Computed values

When HF/α-quartz SiO₂(0001), geminal silanol density 9.7 nm⁻² (coverage 0.70 per nm², intact) is calculated with RPA+rSE@PBEsol//r2SCAN+rVV10 (remark: not checked against measurements), the adsorption energy (negative if bound) is -0.50 eV.
We ran r2SCAN+rVV10 on Me2AlCl adsorbed on the Si(100)-(2×1) surface with each dimer atom capped by one Cl (coverage 0.85 per nm², intact) (remark: not checked against measurements; counts from the monomer, though the vapour can be largely dimers; at best metastable, as a reacted form is lower in r2SCAN+rVV10) and found that its adsorption energy (negative if bound) is -0.40 eV.
When Ru(tmm)(CO)3 adsorbed on Ru(0001) precovered with 1.9 tmm per nm² (1.59 nm² cell, tmm: trimethylenemethane) is calculated with optB88-vdW//rev-vdW-DF2 (remark: the same calculation in rev-vdW-DF2 missed its lab check on clean surfaces), the adsorption energy E_ads (negative = bound) is -3.03 eV.
When SiMe3Cl adsorbed on amorphous HfO2 with 6.7 F per nm² (coverage 0.84 per nm², intact) is calculated with RPBE-D3//r2SCAN+rVV10 (remark: not checked against measurements; one small patch, and a learned potential made the glass; the surface is metastable, as it has a lower form), the adsorption energy (negative if bound) is -0.87 eV.
When SiH2(NEt2)2 adsorbed on fluorinated α-Al2O3(0001), with 15.3 bridging F per nm² (coverage 0.73 per nm², intact) is calculated with HSE06-D3//r2SCAN+rVV10 (remark: not checked against measurements), the adsorption energy (negative if bound) is -0.68 eV.